Computed values

Compound  Space group  System  Theory  Remark  Result
InGaSbSe  P-3m1  orbitals: Ga In Sb Se  r2SCAN+rVV10  -  layer exfoliation energy 16.5 meV Å⁻²; relative Ga-s weight at the valence band edge of the isolated layer 0.00 %; proportion of gallium p states at the top of the valence band of a free-standing single layer 17 %; relative In-s weight at the valence band edge of the isolated layer 0.00 %; proportion of indium p states at the top of the valence band of a free-standing single layer 1 %; relative Sb-s weight at the valence band edge of the isolated layer 0.00 %
Nb3O2Br2F9  P-1  -  rev-vdW-DF2  -  layer exfoliation energy 9.7 meV Å⁻²; electron affinity (E_vac − E_CBM) of a single layer in vacuum 6.88 eV
CuNb2Br2F12  P-1  -  rev-vdW-DF2  -  layer exfoliation energy 11.5 meV Å⁻²; electron affinity (E_vac − E_CBM) of a single layer in vacuum 7.69 eV
Ho2Te5O13  P-1  -  r2SCAN+rVV10  4f levels left out  layer exfoliation energy 48.0 meV Å⁻²; monolayer ionization potential 5.82 eV; computed minimum vertical gap of the isolated monolayer minus its band gap 0.04 eV; computed ΔEg (free-standing 1L − bulk) 0.19 eV; vacuum potential step across an isolated monolayer 0.00 eV
W26S53  Pm  -  r2SCAN+D4  -  layer exfoliation energy 18.3 meV Å⁻²; monolayer ionization potential 4.92 eV; net magnetic moment per unit area of a freestanding monolayer 0 μB per nm²; computed ΔEg (free-standing 1L − bulk) -0.08 eV; vacuum potential step across an isolated monolayer 0.06 eV
Nb2Se5  C2/m  -  r2SCAN+rVV10  -  layer exfoliation energy 23.4 meV Å⁻²
Th2HfZr3Se6S6  P1  -  r2SCAN+rVV10  -  layer exfoliation energy 17.4 meV Å⁻²
AsTeCl  R3m  -  r2SCAN+rVV10  -  layer exfoliation energy 24.4 meV Å⁻²